Q: What does PBEsol on r²SCAN geometries give for La on Hf's site (2.4 Å into the orthorhombic Hf0.5Zr0.5O2 from the electrode's outer plane that the polarization points towards; nearest its centre are La at 0.0 Å, O at 2.4 Å and O at 2.4 Å) in a stack of metal–insulator–metal stack of o-Hf0.5Zr0.5O2 with W(001) as both electrodes (remark: atoms' shifts narrowly missed their lab check; one small model of the interface)?
A: The initial-state W 4f binding-energy shift caused by the defect (one atom 3.7 Å from the defect's centre) is -0.11 eV and the initial-state Hf 4f binding-energy shift caused by the defect (one atom 3.8 Å from the defect's centre) is 0.12 eV.